Calculated properties

[PET-OMat-S (machine-learned potential)] hexagonal BaRh3Zn2 [P6/mmm]: E_form = -0.29 eV per atom
[HSE06 hybrid DFT] monoclinic As4BaCaMn8 [P2/m] (remark: doubtful: it includes the strain energy of another functional's geometry): E_form = -0.41 eV per atom
[r2SCAN meta-GGA] tetragonal HfInSc2 [P4/mmm]: E_form = -0.28 eV per atom
[SevenNet-l3i5 (machine-learned potential)] rhombohedral InO2Sb [R-3m]: E_form = -1.24 eV per atom
[DFT (PBEsol)] hexagonal AsTiV [P-62m]: E_form = -0.75 eV per atom
[DFT-LDA] orthorhombic Bi2SbZr [Cmc2_1] (remark: doubtful: it includes the strain energy of another functional's geometry): E_form = -0.31 eV per atom
[DFT (PBEsol)] triclinic Ag4AuLa2Pd [P1], ordered P1 structure with 33% unlike-atom pairs: E_form = -0.37 eV per atom
[DFT-LDA] MgZn3S3Te [P3m1] (remark: doubtful: it includes the strain energy of another functional's geometry): E_form = -0.83 eV per atom
[DFT-LDA] RbK2P [Pm-3m] (remark: doubtful: it includes the strain energy of another functional's geometry): E_form = -0.05 eV per atom
[PET-OMat-S (machine-learned potential)] MnCrP2 [P63/mmc]: E_form = -0.51 eV per atom
[DFT-LDA] trigonal Ir3Ru3Ti2 [P-3m1]: E_form = -0.45 eV per atom
[MS1] PVO4 [Cmcm] (remark: doubtful: it includes the strain energy of another functional's geometry): E_form = -1.95 eV per atom
[RPA@r²SCAN] rhombohedral Sb2SrZr [R-3m]: E_form = -0.95 eV per atom
[r²SCAN+D3(BJ)] triclinic C12H12Cl4N2Ni [P-1]: E_form = -0.25 eV per atom
[PET-OMAD-S (machine-learned potential)] trigonal Cd2Se5Sn4Te [P3m1]: E_form = -0.42 eV per atom
[SCAN+rVV10] MnP-type PdSi [Pnma]: E_form = -0.59 eV per atom [observed: formation enthalpy -57.7 kJ/mol, or -0.299 eV/atom (298 K)]
[AM05] orthorhombic NiPt2 [Cmmm] (remark: doubtful: it includes the strain energy of another functional's geometry): E_form = -0.03 eV per atom
[DFT (PBEsol)] tetragonal CuPdSn4 [P4/mmm]: E_form = -0.22 eV per atom
[SevenNet-0 (machine-learned potential)] orthorhombic In2Ir2MgNiTi3 [Amm2]: E_form = -0.48 eV per atom
[PET-OMAD-S (machine-learned potential)] monoclinic Al4As3Ga2N3 [Cm]: E_form = -0.49 eV per atom
[DFT (PBEsol)] rhombohedral As2Ca4ClI [R-3m]: E_form = -1.59 eV per atom
[BEEF-vdW] tetragonal Al8Fe6IrNi [I4/mmm] (remark: doubtful: it includes the strain energy of another functional's geometry): E_form = -0.45 eV per atom
[r2SCAN meta-GGA] tetragonal FeMn4N2Si2V [I422] (remark: doubtful: it includes the strain energy of another functional's geometry): E_form = -0.33 eV per atom
[r2SCAN meta-GGA] RbHfBr3 [P63/mmc]: E_form = -1.56 eV per atom